First-principles data

According to revTPSS, Hf2TiVN4 (space group P4mm, #99) has a density of states within about 0.2 eV of the Fermi level of 0.495 states/eV per atom. According to r2SCAN, CoNi3Sn4 (space group R3, #146) has a density of states within about 0.2 eV of the Fermi level of 0.557 states/eV per atom.